hydroxylated monoclinic HfO2(-111), with 2.3 terminal OH and 2.3 bridging OH per nm², after replacing 1.5 OH per nm² by Cl, 1.31 nm² cell / rev-vdW-DF2//r2SCAN+rVV10 / ΔV_vac relative to the unmodified surface, referenced to the bulk-like potential in the slab interior 0.09 eV
Si(110), with one H on each top Si atom, after adsorbing 1.6 HF per nm², 1.25 nm² cell / HSE06//r2SCAN+rVV10 (remark: a rebuilt layer, which a real surface needn't reach; r2SCAN+rVV10 missed its lab check on level shifts) / ΔV_vac relative to the unmodified surface, referenced to the bulk-like potential in the slab interior 0.40 eV
SiO₂(101) (α-cristobalite, 4.9 single silanols per nm² as prepared) after adsorption of HCl to a coverage of 3.7 per nm², 1.63 nm² supercell / RPBE//r2SCAN+rVV10 / ΔV_vac relative to the unmodified surface, referenced to the bulk-like potential in the slab interior 1.04 eV
AlN(10-10), with one NH2 on each top Al and one H on each top N, after replacing 1.1 NH2 per nm² by Cl, 0.93 nm² supercell / r2SCAN+rVV10 / ΔV_vac relative to the unmodified surface, referenced to the bulk-like potential in the slab interior 0.45 eV